crystal  symmetry  functional  theoretical energy gap [eV]
monoclinic AgCu2TeSe  P2_1/m  hybrid DFT (HSE06)  0.00
orthorhombic K2CuGeBr5  Cmc2_1  hybrid DFT (HSE06)  2.52